| Crystal | Symmetry | System | Theory | Remark | Result |
|---|---|---|---|---|---|
| Co2HfSi2 | I4/mmm | Fe substituting for Co, 1 in 10 | r2SCAN+rVV10 | - | substitution energy 0.54 eV |
| lacunar spinel V4GaSe8 | F-43m | - | DFT (r2SCAN) | - | density of states within about 0.4 eV of the Fermi level 0.402 states/eV per atom; spin polarisation near the Fermi level 20.04 %; largest spin moment on one atom 1.359 μB |
| MgHf2C | R-3m | (11-20) surface, 6.5 Å film | r2SCAN+SOC | - | density of states within about 0.2 eV of the Fermi level 0.813 states/eV per atom |
| BaAu₂SnSb | I-4m2, tetragonal | - | hybrid DFT (HSE06) | doubtful: it includes the strain energy of another functional's geometry | energy of formation -0.57 eV/atom |